[r2SCAN] shandite-type Ni3Pb2Se2 (R-3m): density = 9.39 g/cm³, energy above competing phases = 115 meV/atom, cohesive energy = 3.79 eV/atom, states at Fermi level = 0.48 per eV per atom
[r2SCAN] orthorhombic Cs₂NaBP₂ (Immm): magnetic moment = 0.00 μB/atom
[isotropic Eliashberg theory in PBEsol] tetragonal AcTc₂Si₂ (I4/mmm): superconducting temperature by isotropic Eliashberg theory = 2.6 K
[r2SCAN+rVV10] orthorhombic calcium metaniobate (Aea2): density = 4.82 g/cm³, cohesive energy = 6.82 eV/atom [experiment: CaNb2O6 (Pbcn): density 4.72 g/cm³]